Compound & Symmetry & Case & Functional & Remark & Result \\
\hline
TlSe-type InS$_{2}$Tl(100) surface & - & 7.7-Å-thick slab & r2SCAN & - & CBM depth below vacuum 4.63 eV \\
tetragonal AsCa$_{2}$H & P4/mmm & neutral missing hydrogen atom, 32 atoms/cell & PBEsol & - & calculated HOMO-LUMO energy gap ΔE$_{HL}$ 0.000 eV \\
CdCl$_{4}$Mg & - & neutral missing cadmium atom in a sheet, 24-atom cell, μ$_{i}$ = μ$_{i}$(pure element) & vdW-DF2 & doubtful: it includes the strain energy of another functional's geometry & energy of formation 5.27 eV \\
hexagonal ClCs$_{6}$IO$_{2}$(11-20) surface & P-6m2 & 8.1-Å-thick slab & LDA & doubtful: it includes the strain energy of another functional's geometry & specific surface energy 0.14 J/m^2 \\
rhombohedral CdHgSTe(11-20) surface & R3m & 6.5-Å-thick slab & r2SCAN & - & valence band maximum below the vacuum level 5.61 eV \\
rhombohedral BiS$_{3}$Sb & R3m & 2D sheet, 1-layer & HSE06@PBE & doubtful & valence band maximum below the vacuum level 6.39 eV \\
cubic CoHfMnNi & F-43m & iron dopant on a cobalt site, x_Fe = 12.5% & LDA & - & lattice parameter a 5.889 Å; mean distance between the dopant and its 8 nearest neighbours 2.546 Å; ΔV$_{atom}$/V$_{atom}$ -0.077 % \\
trigonal Cd$_{2}$SeTe(11-20) surface & P3m1 & 4.5-Å-thick slab & optB88-vdW & - & valence band maximum below the vacuum level 5.86 eV \\
trigonal GeSiTa(0001) surface & P3$_{2}$12 & 11.1-Å-thick slab & PBEsol & - & specific surface energy 2.30 J/m^2 \\
2H-SiC & P63mc & (10-10) surface, 13.3 Å film, hydrogen-capped & RPBE & - & valence band maximum below the vacuum level 4.89 eV \\
trigonal MoN & P31c & neutral missing molybdenum atom (site 2 of 2), 48 atoms/cell & LDA & - & near-Fermi-level density of states (DOS, window half-width ≈ 0.4 eV) 0.427 states/eV per atom \\
tetragonal CuSi$_{2}$Zr & P4/nmm & neutral missing zirconium atom, 32 atoms/cell & PBEsol & - & near-Fermi-level density of states (DOS, window half-width ≈ 0.4 eV) 0.390 states/eV per atom \\